DFT results

Calculations on the (100) surface of ZrTiSi2 (space group Pmn21) (9.3 Å film) with PET-OMat-S (machine-learned potential) yield a surface energy of 1.80 J/m².
Calculations on the (100) surface of ZrCuSiAs (space group P4/nmm) (3.6 Å film) with PET-MAD-S 1.6 (machine-learned potential) yield a surface energy of 1.41 J/m².
With WC, we obtain for a (100)-oriented surface of MgSiO₃ (space group C2/m, monoclinic) (slab thickness = 5.2 Å) (remark: doubtful: it includes the strain energy of another functional's geometry) a surface energy of 1.31 J/m².
Calculations on the (10-10) surface of wurtzite HgTe (space group P63mc) (4.0 Å film) with PET-MAD-S 1.6 (machine-learned potential) yield a surface energy of 0.14 J/m².
With PBEsol, we obtain for the (001) surface of NaBiF6 (space group Fm-3m) (4.3 Å film) a surface energy of 0.09 J/m².
Experiment gives Mg (P63/mmc) a mean surface energy of 0.79 J/m². Calculations on the (311) surface of Mg (space group Fm-3m) (8.1 Å film) with PBEsol+D3(BJ) (remark: doubtful: it includes the strain energy of another functional's geometry) yield a surface energy of 1.02 J/m².
With PBE, we obtain for a (11-20)-oriented surface of Sr₂Ag₂AsPb (space group P-6m2, hexagonal) (slab thickness = 7.1 Å) a surface energy of 0.67 J/m².
With MACE-MPA-0+D3(BJ) (machine-learned potential), we obtain for a (010)-oriented surface of SnGeO₄ (space group Cmmm, orthorhombic) (slab thickness = 13.3 Å) a surface energy of 1.36 J/m².
With PBE, we obtain for a (11-20)-oriented surface of InAlPSb (space group R3m, rhombohedral) (slab thickness = 8.5 Å) a surface energy of 0.28 J/m².
Calculations on a (010)-oriented surface of YSc₄N₅ (yttrium scandium nitride) (space group Immm, orthorhombic) (slab thickness = 4.6 Å) with PBE yield a surface energy of 1.05 J/m².
Calculations on the (11-20) surface of TiMoN2 (space group P-6m2) (5.7 Å film) with LDA (remark: doubtful: it includes the strain energy of another functional's geometry) yield a surface energy of 3.24 J/m².
With MACE-MPA-0 (machine-learned potential), we obtain for a (110)-oriented surface of MnPtAs (manganese platinum arsenide) (space group F-43m, cubic) (slab thickness = 8.4 Å) a surface energy of 1.00 J/m².